First-principles data

We ran r2SCAN + SOC on CrP2S6 (R3, no. 146) and found that its mL(Cr) with spins along the c direction is -0.019 Bohr magnetons and its orbital magnetic moment of chromium with spins along [1 0.57 0] is -0.019 Bohr magnetons. We ran r2SCAN + SOC on Fe4Pd3Pt2 (C2/m, no. 12) and found that its orbital magnetic moment of platinum with spins along [1 0 −0.29] is 0.110 Bohr magnetons. When LuCr4Al8 (I4/mmm, no. 139) is calculated with r2SCAN + SOC, the mL(Cr) with spins along the c direction is -0.002 Bohr magnetons and the Cr orbital moment for magnetization along the a axis is -0.009 Bohr magnetons. We ran r2SCAN + SOC on ScMn2Pd8 (C2/m, no. 12) and found that its Mn orbital magnetic moment (spin quantization axis along b) is 0.016 Bohr magnetons and its orbital magnetic moment of manganese with spins along [−0.21 0 1] is 0.015 Bohr magnetons. When VRuPt2 (P4/mmm) is calculated with r2SCAN + SOC, the mL(V) with spins along the c direction is -0.019 Bohr magnetons, the mL(Ru) with spins along the c direction is 0.046 Bohr magnetons, the mL(Pt) with spins along the c direction is 0.029 Bohr magnetons, the Ru orbital moment for magnetization along the a axis is 0.046 Bohr magnetons and the Pt orbital moment for magnetization along the a axis is 0.020 Bohr magnetons. When Fe3GaSn2 (P6/mmm) is calculated with r2SCAN + SOC, the mL(Fe) with spins along the c direction is 0.066 Bohr magnetons, the mL(Ga) with spins along the c direction is -0.001 Bohr magnetons, the Fe orbital moment for magnetization along the a axis is 0.070 Bohr magnetons and the Ga orbital moment for magnetization along the a axis is -0.003 Bohr magnetons. When CaMnGe2O7 (C2, no. 5) is calculated with r2SCAN + SOC, the Mn orbital magnetic moment (spin quantization axis along b) is -0.017 Bohr magnetons. When Mn2RhN (R-3m) is calculated with r2SCAN + SOC, the orbital magnetic moment of manganese with spins along [0.50 1 0] is 0.010 Bohr magnetons, the orbital magnetic moment of rhodium with spins along [0.50 1 0] is 0.010 Bohr magnetons, the orbital magnetic moment of nitrogen with spins along [0.50 1 0] is -0.002 Bohr magnetons, the orbital magnetic moment of manganese with spins along [−0.11 −0.21 1] is 0.004 Bohr magnetons, the orbital magnetic moment of rhodium with spins along [−0.11 −0.21 1] is -0.001 Bohr magnetons and the orbital magnetic moment of nitrogen with spins along [−0.11 −0.21 1] is -0.001 Bohr magnetons.